Simulation summary

* BiSbO4 (bismuth antimonate) (P1): BEEF-vdW mixing energy relative to BiO2 and SbO2 in the C2/c structure -3.355 meV/atom